Computed values

Compound & Case & Method & Remark & Thermochemical threshold energy at 0 K [eV] \\
\hline
gas-phase dissociative ionization e⁻ + CuF(dmap) → CuF⁺ + dmap + 2 e⁻ & dmap: 1-dimethylamino-2-propoxo & B2GP-PLYP-D3(BJ)//ωB97X-D3(BJ) & not checked against measurements & 14.04 \\
gas-phase dissociative electron attachment e⁻ + GaMe2(SiMe3) → GaMe(SiMe3)⁻ + CH3 & - & PBE0-D3(BJ)//ωB97X-D3(BJ) & not checked against measurements & 2.02 \\
gas-phase dissociative ionization e⁻ + Zn(EtCp) → Zn⁺ + EtCp + 2 e⁻ & - & PBE0-D3(BJ)//ωB97X-D3(BJ) & not checked against measurements & 9.90 \\
gas-phase dissociative ionization e⁻ + Al(C5Me5) → Al⁺ + C5Me5 + 2 e⁻ & - & ωB97M-V//ωB97X-D3(BJ) & not checked against measurements & 9.55 \\
the gas-phase dissociative ionization e⁻ + CCl2BrI → CCl2I⁺ + Br + 2 e⁻ & - & CCSD(T)//ωB97X-D3(BJ) & - & 10.04 \\
gas-phase dissociative ionization e⁻ + ZrCl2(OEt) → ZrCl(OEt) + Cl⁺ + 2 e⁻ & - & ωB97M-V//ωB97X-D3(BJ) & not checked against measurements; a ground state's spin is unsure & 18.41 \\
the gas-phase dissociative electron attachment e⁻ + Cu(OAc)2 → Cu(OAc) + OAc⁻ & - & ωB97M-V//ωB97X-D3(BJ) & not checked against measurements & 0.38 \\
reaction InH2(OH2)(g) + e⁻ → InH(OH2)(g) + H⁻(g) & - & PBE0-D3(BJ)//ωB97X-D3(BJ) & not checked against measurements & 0.90 \\
reaction CFClBrI(g) + e⁻ → CFClI(g) + Br⁻(g) & - & B2GP-PLYP-D3(BJ)//ωB97X-D3(BJ) & not checked against measurements & -0.81 \\
gas-phase dissociative electron attachment e⁻ + ZrCl2(NMe2) → ZrCl2⁻ + NMe2 & - & ωB97M-V//ωB97X-D3(BJ) & not checked against measurements & 2.54 \\
gas-phase ion-pair formation e⁻ + Rh(Me-amd) → Rh⁺ + Me-amd⁻ + e⁻ & Me-amd: N,N'-dimethylacetamidinato & r2SCAN-D4//ωB97X-D3(BJ) & not checked against measurements; a ground state's spin is unsure; an atom's spin-orbit lowering may be too small & 8.95 \\
gas-phase dissociative electron attachment e⁻ + SiF4(NMe3) → SiF3(NMe3)⁻ (as loosely held pieces) + F & - & B2GP-PLYP-D3(BJ)//ωB97X-D3(BJ) & not checked against measurements & 4.91 \\
gas-phase dissociative electron attachment e⁻ + Ta(NMe2) → Ta + NMe2⁻ & - & PBE0-D3(BJ)//ωB97X-D3(BJ) & not checked against measurements; an atom's spin-orbit lowering may be too small & 3.17 \\
gas-phase dissociative electron attachment e⁻ + TaMeCl3 → TaMeCl2 + Cl⁻ & - & r2SCAN-D4//ωB97X-D3(BJ) & not checked against measurements; a ground state's spin is unsure & 1.14 \\
the gas-phase dissociative ionization e⁻ + BFBr → BBr + F⁺ + 2 e⁻ & - & PBE0-D3(BJ)//ωB97X-D3(BJ) & not checked against measurements & 23.09 \\
gas-phase dissociative ionization e⁻ + SiH3(OSiMe3) → SiH2(OSiMe3)⁺ + H + 2 e⁻ & - & ωB97M-V//ωB97X-D3(BJ) & not checked against measurements & 10.51 \\